Simulation summary

Task: estimate the PBEsol+D3 result for a neutral Sn vacancy in CsSn2Br5 (Fmmm) (32-atom cell, from the pure elements) (remark: doubtful: it includes the strain energy of another functional's geometry).
Answer: E_form 2.85 eV

Q: What does r2SCAN+SOC give for neutral antisite N on the As sublattice in hexagonal LaZnAsN (P63mc, No. 186) (32-atom cell, from the pure elements) (remark: doubtful: it includes the strain energy of another functional's geometry)?
A: The E_form is 1.79 eV.

Q: What does DFT-HSE06 give for a neutral Ag vacancy (site 1 of 3) in YAg9Bi2 (C2/m) (36-atom cell, from the pure elements) (remark: doubtful: it includes the strain energy of another functional's geometry)?
A: The E_form is 0.18 eV.

Task: estimate the DFT-r2SCAN result for a neutral Zr monovacancy in monoclinic ZrTiN (C2/m, No. 12) (36-atom cell, from the pure elements).
Answer: E_form 3.68 eV

Q: What does r2SCAN+rVV10 give for a neutral O monovacancy (next to 3 Ga and 1 Mg) in rhombohedral MgZnGa4O8 (R3m, No. 160) (28-atom cell, from the pure elements)?
A: The E_form is 5.36 eV.

Task: estimate the DFT (LDA) result for neutral interstitial H in monoclinic Sn4Ge2S3Te3 (Pm, No. 6) (24-atom cell, from the pure elements) (remark: doubtful: it includes the strain energy of another functional's geometry).
Answer: E_form 0.82 eV

Q: What does r2SCAN+D3(BJ)-ATM give for a neutral N vacancy (site 3 of 4) in Sc6AlN7 (C2/m) (42-atom cell, from the pure elements)?
A: The E_form is 4.24 eV.

Task: estimate the MACE-MPA-0 (machine-learned potential) result for a neutral Mo monovacancy (next to 2 S and 4 Te) in orthorhombic WMo3S4Te4 (Pmm2, No. 25) (24-atom cell, from the pure elements) (remark: doubtful: it includes the strain energy of another functional's geometry).
Answer: E_form 2.84 eV

Q: What does r2SCAN+rVV10 give for neutral antisite Na on the Mn sublattice in tetragonal Na2MnSnSe4 (P-4, No. 81) (32-atom cell, from the pure elements) (remark: doubtful: it includes the strain energy of another functional's geometry)?
A: The E_form is 0.49 eV.

Q: What does DFT (LDA) give for a neutral Ti monovacancy (site 4 of 4) in triclinic Ti3Se5 (P-1, No. 2) (32-atom cell, Ti-rich) (remark: doubtful: it includes the strain energy of another functional's geometry)?
A: The E_form is 3.70 eV.

Q: What does DFT-r2SCAN give for a neutral native Ti interstitial in hexagonal Ti2MoC2Si (P-6m2, No. 187) (48-atom cell, from the pure elements)?
A: The E_form is 0.73 eV.

Q: What does DFT-HSE06 give for neutral antisite Ti on the Ta sublattice (site 3 of 3) in monoclinic Ta3TiC3Si (Cm, No. 8) (24-atom cell, from the pure elements) (remark: doubtful: it includes the strain energy of another functional's geometry)?
A: The E_form is -0.48 eV.

Task: estimate the DFT-r2SCAN result for a neutral La monovacancy in monoclinic SrLaAgSe3 (C2/m, No. 12) (36-atom cell, from the pure elements) (remark: doubtful: it includes the strain energy of another functional's geometry).
Answer: E_form 7.74 eV

Q: What does DFT-HSE06 give for a neutral Si-on-Sn antisite (site 2 of 2) in SnSiGe2 (Pmc21) (32-atom cell, from the pure elements) (remark: doubtful: it includes the strain energy of another functional's geometry)?
A: The E_form is -0.17 eV.

Task: estimate the DFT-PBEsol result for a neutral Al monovacancy (4-fold site) in rhombohedral LaIr2CoAl4 (R-3m, No. 166) (32-atom cell, from the pure elements).
Answer: E_form 2.59 eV

Q: What does vdW-DF3-opt2 give for a neutral native Te interstitial in monoclinic scandium(III) telluride (C2/m, No. 12) (30-atom cell, Te-rich) (remark: doubtful: it includes the strain energy of another functional's geometry)?
A: The E_form is 1.40 eV.

Task: estimate the DFT-PBEsol result for neutral interstitial Li in orthorhombic nickel aluminate (Imma, No. 74) (28-atom cell, from the pure elements).
Answer: E_form 0.96 eV

Q: What does PET-MAD-S 1.6 (machine-learned potential) give for a neutral Pt vacancy (site 1 of 5) in VPt12Au3 (P4/mmm) (32-atom cell, from the pure elements)?
A: The E_form is 1.40 eV.

Q: What does DFT-r2SCAN give for a neutral P interstitial in In2GaP3 (Pmn21) (24-atom cell, from the pure elements)?
A: The E_form is 3.28 eV.

Q: What does HSE06+D3(BJ) give for a neutral Cl monovacancy (site 3 of 3) in monoclinic titanium trichloride (C2/c, No. 15) (32-atom cell, Ti-rich) (remark: doubtful: it includes the strain energy of another functional's geometry)?
A: The E_form is 0.58 eV.

Task: estimate the PET-OMat-S (machine-learned potential) result for a neutral Nb-on-W antisite in Nb4WC2N3 (P-6m2) (40-atom cell, from the pure elements).
Answer: E_form -1.65 eV

Task: estimate the DFT-r2SCAN result for neutral antisite Cu on the Si sublattice (site 3 of 3) in tetragonal Ca2Cu4Si3P (P4mm, No. 99) (40-atom cell, from the pure elements).
Answer: E_form 0.94 eV

Task: estimate the DFT-r2SCAN result for a neutral Ni monovacancy (site 2 of 3) in hexagonal CoNi7 (P-6m2, No. 187) (24-atom cell, Ni-rich).
Answer: E_form 1.35 eV

Q: What does N12 give for a neutral Mg monovacancy (3-fold site) in rhombohedral RbMg4Sb3 (R-3m, No. 166) (32-atom cell, from the pure elements)?
A: The E_form is 1.88 eV.

Q: What does DFT-HSE06 give for neutral antisite Au on the Cu sublattice in orthorhombic Pd5Au2Cu (Pbam, No. 55) (32-atom cell, from the pure elements) (remark: doubtful: it includes the strain energy of another functional's geometry)?
A: The E_form is 0.30 eV.

Task: estimate the DFT-PBEsol result for a neutral Si monovacancy in tetragonal Pt4GeSi (P4/mmm, No. 123) (24-atom cell, from the pure elements).
Answer: E_form 3.40 eV

Task: estimate the DFT-PBEsol result for a neutral Zn-on-Cu antisite (13-fold site) in Cu7Zn2 (P-62m) (27-atom cell, Zn-rich).
Answer: E_form -0.13 eV

Q: What does DFT-r2SCAN give for a neutral native Al interstitial in monoclinic In4GaAl3N8 (Pm, No. 6) (32-atom cell, from the pure elements)?
A: The E_form is 3.93 eV.

Task: estimate the DFT-HSE06 result for a neutral Zn-on-Ir antisite in IrPdZnSn (I-4m2) (32-atom cell, from the pure elements) (remark: doubtful: it includes the strain energy of another functional's geometry).
Answer: E_form 1.38 eV

Task: estimate the PET-MAD-S 1.6 (machine-learned potential) result for neutral antisite As on the P sublattice in hexagonal Ba3Sr3As4P2 (P-62m, No. 189) (36-atom cell, from the pure elements).
Answer: E_form -0.11 eV

Task: estimate the DFT-r2SCAN result for neutral antisite Cu on the Ce sublattice in tetragonal CeCu2Si2 (I4/mmm, No. 139) (25-atom cell, from the pure elements).
Answer: E_form 4.22 eV

Task: estimate the DFT-HSE06 result for neutral antisite Al on the Au sublattice (site 1 of 3) in orthorhombic Ba4Au3Al (Pmm2, No. 25) (32-atom cell, from the pure elements) (remark: doubtful: it includes the strain energy of another functional's geometry).
Answer: E_form 1.20 eV